## Zn7S5Te2 (space group Cm), neutral Zn-on-Te antisite (site 1 of 2), 28-atom cell
PBEsol results
remark: doubtful: it relaxed to a cell whose proportions differ from the given one's by over 8%
theoretical largest energy gap near the Fermi level: 0.468 eV
theoretical gap between the highest occupied and lowest unoccupied levels: 0.468 eV

## trigonal sodium mercury bismuth fluoride NaHgBiF₆ (space group P3)
HSE06 results
theoretical largest energy gap near the Fermi level: 4.745 eV
theoretical gap between the highest occupied and lowest unoccupied levels: 4.745 eV